1. freestanding (001)-oriented ZrO$_2$ thin film 6 cation layers thick, cut from the ferroelectric orthorhombic Pca2_1 phase, c as the polar axis, negative surface decorated with H⁺ and positive surface with OH⁻, 2 of each per 1×2 cell of area 53 Å²: r2SCAN+rVV10 (remark: not checked against measurements; rough, as the bare film leaves this phase) ΔE$_{rxn}$ per pair of charges added to the faces (clean-slab reference, H$_2$O consumed, exothermic if negative) -1.866 eV
2. freestanding (011)-oriented HfO$_2$ thin film 8 cation layers thick, cut from the ferroelectric orthorhombic Pca2_1 phase, c-axis polarization, 3 NH$_3$ added to each side of the slab, in-plane cell area 37 Å²: r2SCAN+rVV10 (remark: not checked against measurements; includes the effect of the field from its faces' net charge; rough, as the bare film leaves this phase) mean NH$_3$ uptake energy per molecule, relative to the adsorbate-free film (negative if downhill) -0.922 eV
3. freestanding (001)-oriented Hf$_{0.5}$Zr$_{0.5}$O$_2$ thin film 6 cation layers thick, cut from the ferroelectric orthorhombic Pca2_1 phase, polar c axis, alternating Hf and Zr planes, 1×2 supercell, 1 F⁻ adsorbed on the positive surface and 1 O replaced by F on the negative surface per 53 Å² cell: r2SCAN on r2SCAN+rVV10 geometries (remark: not checked against measurements; includes the effect of the field from its faces' net charge; rough, as the bare film leaves this phase) per-pair energy of placing charges on the bare film's surfaces by reaction with HF and elimination of H$_2$O (negative means energetically favourable) -0.918 eV